Calculations on the Σ5 (210)[001] symmetric tilt grain boundary in bcc Fe with r2SCAN (remark: not checked against measurements; r2SCAN probably overstates its magnetism) yield a W_sep (work of separation) of 3.63 J m⁻². Calculations on the reaction Al(CH3CH(CH2)CH3)F2* → Al(CH3CH(CH2)CH3)F* + F* on Al/Ir-terminated IrAl(110) with rev-vdW-DF2 (remark: this method puts whole depositions too far uphill) yield a reaction energy for separately adsorbed reactants and products of 0.73 eV. With scalar-relativistic ωB97M-V, we obtain for a two-atom system of uncharged Be and Au in free space (different orbitals for different spins, lowest state found) (remark: unlike r2SCAN's) a N↑ − N↓ at 0.25 Å separation of 1. With r2SCAN, we obtain for cleavage through a sheet of Ta on Cu sites in the (111) plane of Cu [Fm-3m] (4.52 Ta per nm² or 1 per 4 primitive cells of the plane, neutral cell, cut between atomic planes 2.06 Å apart, with Ta on the relaxed surface after cleaving) an E_vac − E_F (of the face with Ta) of 4.4 eV. Calculations on one impact of a neutral 5 eV H atom on monolayer of MoS2 (incident along the normal, aimed at a point 0.1 Å from the highest Mo atom, on a line that passes 1.77 Å from S at the top and 1.80 Å from S at the top, slab at 0 K, depths below the host's highest atom, negative above it) with r2SCAN molecular dynamics (remark: one trajectory, not a mean) yield a total kinetic energy of the slab atoms after 65.2 fs of 0.11 eV. With optB88-vdW//r2SCAN+rVV10, we obtain for the reaction O-H* + SiH3Cl → O-SiH3* + HCl on model SiOCH: methylated a-SiO₂, 2.8 Si-CH₃ nm⁻², 1.4 OH nm⁻² (cell footprint 1.45 nm²) (remark: not checked against measurements; one patch of a glass that a learned potential made; the slab may have a lower form) a reaction energy from the separated reactants to the adsorbed products of -0.53 eV, an overall energy change of reaction from isolated reactants to isolated products of -0.25 eV and a gaseous product desorption energy of 0.28 eV. Calculations on the gas-phase dissociation AlMe2Cl → AlMeCl + CH3 with ωB97M-V//ωB97X-D3(BJ) (remark: not checked against measurements) yield a bond cleavage energy at 0 K of 3.63 eV. With r2SCAN+rVV10//rev-vdW-DF2, we obtain for CH3CH2CH2CH2 adsorbed on Ru(10-11) (remark: the same calculation in rev-vdW-DF2 missed its lab check) a formation energy with CH₄(g) and H₂(g) as reference states of 1.60 eV. Calculations on the gas-phase reaction InH3 + HF → InH2F + H2 with CCSD(T)//PBE0-D3(BJ) (remark: not checked against measurements) yield a ΔH_298K for the reaction of -63.2 kJ mol⁻¹. Calculations on the aqueous cleavage of the Ge-H bond of GeH(GeH3)2-H (a cluster model of germanium) by HF (6 further explicit waters, etchant at 1 mol/L, direct path with no adduct) with B3LYP-D4/C-PCM (remark: this method missed its lab check; ωB97M-V's barriers for Ge and SiGe are far above those from measured etch rates) yield a G(top) − G(bottom) at 25 °C for the two points that set the ωB97M-V barrier of 141.4 kJ mol⁻¹. With PBEsol, we obtain for anti-site disordering in orthorhombic Cu₃Al [Pmmn] (S_LRO = 0.75, versus 1 for the ordered crystal and 0 for random site occupancy) a N(E_F) of 0.32 states/(eV atom) and an excess energy per atom over the defect-free crystal of 0.032 eV per atom. With PBEsol + transition-state theory with r2SCAN vibrations, we obtain for HfSi2 [Cmcm] (stoichiometric crystal) (remark: the same calculation in r2SCAN missed its lab check on diffusion in compounds; a lower path may exist) an E_a(D_f.u., ∥ a, 300 °C) for net transport of whole formula units, non-tracer of 4.24 eV, a base-10 logarithm of the formula-unit diffusion coefficient for net, non-tracer transport parallel to a, in cm²/s, at 100 °C of -57.7, a base-10 logarithm of the formula-unit diffusion coefficient for net, non-tracer transport parallel to a, in cm²/s, at 300 °C of -37.7 and a base-10 logarithm of the formula-unit diffusion coefficient for net, non-tracer transport parallel to a, in cm²/s, at 400 °C of -32.1.